DFT results

A germanium dopant on a gallium site (Ge_{Ga}) in HfTaGaC [P3̄m1, no. 164] (1 out of 8) was studied in PET-OMat-S (machine-learned potential), where its substitution energy E_sub equals -0.15 eV.
RaGaAs(112̄0) [P3m1, no. 156] (10.9 Å thick film) was studied in HISS, where its electron affinity χ equals 2.77 eV.